Calculated properties

MoO(PO4) (space group P4/n) by r²SCAN+U => ρ 4.18 g/cc, decomposition energy (negative if stable) -22 meV atom⁻¹ [expt.: density = 4.06 g/cm³ (single crystal, directly measured density)]
Cu2HgIn2S5 (space group Cm) by DFT (r2SCAN) => ρ 5.39 g/cc, decomposition energy (negative if stable) 13 meV atom⁻¹, cohesive energy per atom 3.33 eV/atom
V2W2O11 (space group Pbam) by DFT (r2SCAN) => ρ 4.93 g/cc, decomposition energy (negative if stable) 105 meV atom⁻¹, cohesive energy per atom 6.05 eV/atom
barium oxide (space group F-43m) by r²SCAN+rVV10 => ρ 4.97 g/cc, decomposition energy (negative if stable) 130 meV atom⁻¹, cohesive energy per atom 5.24 eV/atom [expt.: BaO (Fm-3m): density = 5.992 g/cm³, cohesive energy = 233.3 kcal/mol (experimental atomization energy per formula unit)]
Bi4Mg3Te9 (space group C2/m) by r²SCAN+rVV10 => ρ 6.72 g/cc, decomposition energy (negative if stable) 44 meV atom⁻¹, cohesive energy per atom 2.89 eV/atom
K3Pd8Hg (space group R3m) by DFT (r2SCAN) => ρ 8.16 g/cc, cohesive energy per atom 3.06 eV/atom, DOS at E_F 0.715 per eV per atom
Sr7CuTa4V4O24 (space group P1) by r²SCAN+U => ρ 6.68 g/cc, decomposition energy (negative if stable) 54 meV atom⁻¹
Zr2Mn3Al9 (space group Cmcm) by DFT (r2SCAN) => ρ 4.41 g/cc, decomposition energy (negative if stable) 90 meV atom⁻¹, cohesive energy per atom 4.17 eV/atom, DOS at E_F 0.46 per eV per atom
NaScTe2 (space group R-3m) by r²SCAN+rVV10 => ρ 4.72 g/cc, cohesive energy per atom 4.00 eV/atom
Rb6K12Tm5AuV12O48 (space group C2/m) by DFT (r2SCAN) => ρ 4.13 g/cc, decomposition energy (negative if stable) 13 meV atom⁻¹
TlAg2Zn2(AsO4)3 (space group C2/c) by DFT (r2SCAN) => ρ 6.39 g/cc, decomposition energy (negative if stable) -17 meV atom⁻¹, cohesive energy per atom 3.89 eV/atom
BaTeS3 (space group P21/m) by r²SCAN+rVV10 => ρ 4.20 g/cc, decomposition energy (negative if stable) 13 meV atom⁻¹, cohesive energy per atom 3.87 eV/atom